According to DFT-PBE, the (100) surface of Pd4ZnAl in Pmn21 (8.1 Å film) has an electron work function of 4.5 eV. At the DFT-PBEsol level, the (10-10) facet of silver subfluoride (Ag2F) in No. 164 (t_film = 10.2 Å) shows an electron work function of 5.1 eV. According to DFT (LDA), the (110) surface of L10 MnGa in P4/mmm (15.1 Å film) has an electron work function of 4.8 eV. At the DFT (LDA) level, a nanosheet of ferrous chloride in No. 166 (layer number N = 1) shows an electron work function of 5.7 eV. At the DFT-PBE level, FeB-type manganese monoboride(001) surface in No. 62 (t_film = 4.1 Å) (remark: doubtful) shows an electron work function of 4.7 eV. At the DFT-PBE level, C40 tantalum disilicide(0001) surface in No. 181 (t_film = 11.0 Å) shows an electron work function of 4.2 eV. Experiment gives TaSi2 (P6222) a work function of 4.71 eV (298 K). At the DFT-PBE level, the (11-20) surface of HfZrC2 in R-3m (8.3 Å film) shows an electron work function of 3.6 eV. At the WC level, the (11-20) surface of MnCo in P-6m2 (7.3 Å film) (remark: doubtful) shows an electron work function of 4.2 eV. According to DFT-PBEsol, the (110) surface of RuRh2CoAl4 in P4mm (8.3 Å film) has an electron work function of 4.9 eV. At the DFT (r2SCAN) level, beta-tin nitride(10-10) surface in No. 176 (t_film = 7.6 Å) shows an electron work function of 6.1 eV. At the DFT (LDA) level, a sheet of ZrTiSe2Te2 (remark: doubtful) shows an electron work function of 5.2 eV. According to BLYP, L11 PtCu(10-10) surface in No. 166 (t_film = 4.7 Å) has an electron work function of 5.0 eV. At the DFT (r2SCAN) level, face-centered cubic titanium(110) surface (t_film = 4.3 Å) shows an electron work function of 3.3 eV. When Ti (P63/mmc) is measured, the work function is 4.33 eV (approximate). According to PBE+D3, a nanosheet of CuSnO2 in No. 99 (layer number N = 1) (remark: doubtful) has an electron work function of 5.3 eV. At the DFT-PBE level, Ta2TiC3(001) surface in No. 71 (t_film = 4.7 Å) shows an electron work function of 4.2 eV. According to DFT-PBEsol, LaCuAl3(100) surface in No. 107 (t_film = 4.3 Å) has an electron work function of 4.0 eV.